Computed values

| Crystal | Symmetry | Case | Method | Result |
|---|---|---|---|---|
| Bi2FeGaO6 | P1 | - | derived from the RPA on the spins' coupling (on r2SCAN+U's orbitals) | EFM − E_AFM for the lowest antiparallel configuration (RPA) 70 meV per magnetic atom |
| Ba6ZrO8 | Fm-3m | (5 1 1) face | r²SCAN | γ_surf 0.64 J m⁻² |
| TmCoGa3 | Pnma | (0 0 1) face | r²SCAN | WF 3.20 eV |
| Ta2WRe | Fm-3m | - | r2SCAN+DMFT at 600 K with a fixed double counting | relative DMFT spectral weight of the magnetic ions at the poorer gap edge (taken as 0 for no gap or a gap set by a wide band) 0.00 % |
| ordered PbSe0.25S0.75 | R-3m | - | derived from G0W0 from HSE06 | Eg(G0W0) − Eg(HSE06) 0.26 eV |
| Na2MnTiS4 | P2/m | (20-1) surface | r²SCAN | γ_surf 0.49 J m⁻² |
| Ba2Bi2O5 | P21/c | - | HSE06 | calculated direct band gap 3.00 eV |
| MnP-type MoAs | - | - | r²SCAN | mean atomic volume 16.3 Å³/atom |
| SrCaSn | Pnma | (100) surface | r2SCAN+rVV10 | ionization potential (IP) 2.44 eV |
| BeAl2S4 | I-42m | (114) surface | r²SCAN | γ_surf 0.70 J m⁻² |
| CuMn2O6 | P-31m | - | r2SCAN+U | calculated VBM–CBM gap 0.00 eV |
| CrVO4-type InPO4 | Cmcm | - | r²SCAN | formation energy -2.25 eV atom⁻¹ |
| ordered AlAs0.5P0.5 | I-42d | temperature: 300 | PET-OMAD, anharmonic (SCPH), on a structure that the potential relaxed and DFT didn't | anharmonicity score at 300 K for classical nuclei from SCPH with an ML potential 0.17 |
| ordered W0.5Mo0.5O2 | P-1 | - | HSEsol | total magnetic moment per atom 0.00 μB/atom |
| MgInGaSe4 | I-4 | - | AFQMC on cohesion (against r2SCAN+rVV10) | AFQMC correction to E_coh -0.09 eV atom⁻¹ |
| MgSnF6 | R-3 | - | r2SCAN+rVV10 | crystal density 4.21 g/cm3; energy relative to competing phases -87 meV atom⁻¹; atomization energy per atom 4.54 eV atom⁻¹ |
| CaB2C6 | Amm2 | - | r²SCAN | mean atomic volume 11.4 Å³/atom |
| MoFeP | Pnma | species: S, start: crystal | BEEF-vdW | exothermicity of reaction with solid S 0.98 eV per S atom; first-step mass gain due to S uptake 35.1 % |
| Ti10OsSb5 | I422 | (1 0 0) face | r²SCAN | γ_surf 1.51 J m⁻² |
| HfZr2N4 | I-42d | - | r²SCAN | crystal density 8.99 g/cm3; energy relative to competing phases 72 meV atom⁻¹; atomization energy per atom 7.03 eV atom⁻¹ |
| Ge3TeSe2 | P3m1 | - | rev-vdW-DF2 | mean atomic volume 24.5 Å³/atom |
| Pd7Se2 | P21/c | - | r²SCAN | upper edge of the occupied d band -0.93 eV |
| V2FeSi | Ama2 | - | r²SCAN | maximum local magnetic moment 1.73 μ_B; saturation magnetisation μ_0M_s 0.00 T; absolute value of the spin polarization at EF 0.00 %; lowest energy among non-FM spin configurations, referenced to FM -20 meV per magnetic atom |
| SrLaIn | Pnma | - | derived from r2SCAN and from the RPA on formation and cohesion (on r2SCAN's orbitals) | RPA correction to the DFT formation energy 0.081 eV atom⁻¹ |